formula & symmetry & system & theory & remark & result \\
\hline
ZrNbGa & I4/mmm, #139 & - & r2SCAN+SOC & - & average DOS within approximately ±0.2 eV of the Fermi level 0.804 states/eV per atom \\
SrTl₃ & - & film with its surfaces parallel to the (111) planes, ≈8 Å thick, Sr → La substitution at the outermost Sr sites & LDA+SOC & doubtful: the k-mesh, or the interpolation on it, may be too coarse & average DOS within approximately ±0.2 eV of the Fermi level 0.760 states/eV per atom \\
AuSn & Pnma & (100) surface, 8.7 Å film & HSE06 & doubtful & average DOS within approximately ±0.2 eV of the Fermi level 0.338 states/eV per atom \\
ScRu₂P₂ & I4/mmm, #139 & (100)-oriented surface, slab thickness = 7.9 Å & HISS & - & average DOS within approximately ±0.2 eV of the Fermi level 0.345 states/eV per atom \\
Ti3AlO & Cmcm & (110) surface, 8.7 Å film & HSEsol & - & average DOS within approximately ±0.2 eV of the Fermi level 0.574 states/eV per atom \\
MnFe₂Pt & I4/mmm, #139 & (100)-oriented surface, slab thickness = 3.6 Å & HSE12s & not the ground state & average DOS within approximately ±0.2 eV of the Fermi level 0.364 states/eV per atom; spin polarisation near the Fermi level -8.08 %; largest local spin magnetic moment μ_spin 4.441 μB \\
Ti₃Ni & Cmcm, #63 & (001)-oriented surface, slab thickness = 4.1 Å & LDA & - & average DOS within approximately ±0.2 eV of the Fermi level 1.549 states/eV per atom \\
Ir5CoAl4 & P4/mmm & (110) surface, 4.2 Å film & HSE06 & - & average DOS within approximately ±0.2 eV of the Fermi level 0.374 states/eV per atom; spin polarisation near the Fermi level -5.62 %; largest local spin magnetic moment μ_spin 2.399 μB \\
Rh₂In₃ & - & film with its surfaces parallel to the (0001) planes, ≈11 Å thick, In → Al substitution at the outermost In sites & PBEsol & - & average DOS within approximately ±0.2 eV of the Fermi level 0.531 states/eV per atom \\
Pt₂Ag₃ & I4/mmm, #139 & (101)-oriented surface, slab thickness = 8.3 Å & r2SCAN+SOC & - & average DOS within approximately ±0.2 eV of the Fermi level 0.527 states/eV per atom \\
Ti₂TaW₂Mo₄ & C2/m, #12 & - & LDA & - & average DOS within approximately ±0.2 eV of the Fermi level 0.733 states/eV per atom \\
LaZnAs₂ & - & film with its surfaces parallel to the (100) planes, around 8 Å in thickness, indices relative to the ordered structure's axes & mBEEF & - & average DOS within approximately ±0.2 eV of the Fermi level 0.191 states/eV per atom \\
Ba₄TeI₄ & C2/m, #12 & (010)-oriented surface, slab thickness = 4.9 Å & WC & - & average DOS within approximately ±0.2 eV of the Fermi level 0.431 states/eV per atom \\
YScRhPt & P4mm, #99 & (110)-oriented surface, slab thickness = 4.7 Å & HSE06 & doubtful & average DOS within approximately ±0.2 eV of the Fermi level 0.578 states/eV per atom \\
MgSc₂Hf & R-3m, #166 & (10-10)-oriented surface, slab thickness = 5.5 Å & LDA & - & average DOS within approximately ±0.2 eV of the Fermi level 1.579 states/eV per atom \\
ZrNb2VN4 & Imm2 & (100) surface, 5.9 Å film & r2SCAN & - & average DOS within approximately ±0.2 eV of the Fermi level 0.603 states/eV per atom \\